Simulation summary

Formula & Symmetry & System & Functional & Remark & Result \\
\hline
Ba4MnNi3As4N2 & #1 & - & DFT-r2SCAN & doubtful & DOS near E_F (about ±0.4 eV) 0.489 states/eV per atom; spin polarization P close to the Fermi level 12.85 %; largest single-site spin moment (m_max) 2.698 μB \\
Au & Fm-3m & Mg substituting for Au, 1 in 27 & DFT-PBEsol & - & DOS near E_F (about ±0.4 eV) 0.308 states/eV per atom \\
Zr4InSiC2 & #187 & neutral zirconium on the indium site (ZrIn), 32-atom cell & HISS & - & DOS near E_F (about ±0.4 eV) 0.336 states/eV per atom \\
α-Ti & #194 & - & SOGGA & - & DOS near E_F (about ±0.4 eV) 1.298 states/eV per atom \\
Sn4S3SeTe4 & #156 & tin-site aluminum (AlSn) (site 1 of 4), 1 in 12 & rVV10 & - & DOS near E_F (about ±0.4 eV) 0.503 states/eV per atom \\
Y2AuP2O & #12 & - & SG4 & - & DOS near E_F (about ±0.4 eV) 0.116 states/eV per atom \\
HfZr2TaSe8 & #10 & - & r²SCAN+rVV10 & - & DOS near E_F (about ±0.4 eV) 0.300 states/eV per atom \\
Ca2RhAl3 & #194 & neutral aluminum on the rhodium site (AlRh), 36-atom cell & r²SCAN+D3(BJ)-ATM+SOC & - & DOS near E_F (about ±0.4 eV) 0.429 states/eV per atom \\